Simulation summary

InTaS2 [P-6m2]
functional: r2SCAN meta-GGA
r2SCAN full-QHA average linear CTE at 300 K: 17.9 10⁻⁶/K
absolute ratio of negative- to positive-Grüneisen mode contributions to thermal expansion at 300 K, calculated with r²SCAN: 4 %

BaGdZn2Ge2 [P63/mmc]
functional: r2SCAN meta-GGA
r2SCAN full-QHA average linear CTE at 300 K: 13.5 10⁻⁶/K
absolute ratio of negative- to positive-Grüneisen mode contributions to thermal expansion at 300 K, calculated with r²SCAN: 0.00 %

rhombohedral Sc3Ni8Ag [R3m, no. 160]
functional: r2SCAN meta-GGA
r2SCAN full-QHA average linear CTE at 300 K: 11.8 10⁻⁶/K
absolute ratio of negative- to positive-Grüneisen mode contributions to thermal expansion at 300 K, calculated with r²SCAN: 0.00 %

orthorhombic Y2GeP [Cmcm, no. 63]
functional: r2SCAN meta-GGA
r2SCAN full-QHA average linear CTE at 300 K: 11.0 10⁻⁶/K
absolute ratio of negative- to positive-Grüneisen mode contributions to thermal expansion at 300 K, calculated with r²SCAN: 0.00 %
lowest linear thermal expansion coefficient in any direction at 300 K (r2SCAN): 3.9 10⁻⁶/K
largest principal value of the r²SCAN thermal expansion tensor at 300 K: 16.7 10⁻⁶/K

rhombohedral CaNi12B6 [R-3m, no. 166]
functional: r2SCAN meta-GGA
r2SCAN full-QHA average linear CTE at 300 K: 9.4 10⁻⁶/K
absolute ratio of negative- to positive-Grüneisen mode contributions to thermal expansion at 300 K, calculated with r²SCAN: 0.00 %

tetragonal TiTa2B2 [P4/mbm, no. 127]
functional: r2SCAN meta-GGA
r2SCAN full-QHA average linear CTE at 300 K: 5.7 10⁻⁶/K
absolute ratio of negative- to positive-Grüneisen mode contributions to thermal expansion at 300 K, calculated with r²SCAN: 0.00 %

rhombohedral La6MoO12 [R-3, no. 148]
functional: r2SCAN meta-GGA
r2SCAN full-QHA average linear CTE at 300 K: 10.2 10⁻⁶/K
absolute ratio of negative- to positive-Grüneisen mode contributions to thermal expansion at 300 K, calculated with r²SCAN: 0.00 %

Fe7Ga [I4/mmm]
functional: r2SCAN meta-GGA
r2SCAN full-QHA average linear CTE at 300 K: 13.7 10⁻⁶/K
absolute ratio of negative- to positive-Grüneisen mode contributions to thermal expansion at 300 K, calculated with r²SCAN: 0.00 %

hexagonal ScAlCO [P63mc, no. 186]
functional: r2SCAN meta-GGA
r2SCAN full-QHA average linear CTE at 300 K: 6.5 10⁻⁶/K
absolute ratio of negative- to positive-Grüneisen mode contributions to thermal expansion at 300 K, calculated with r²SCAN: 0.00 %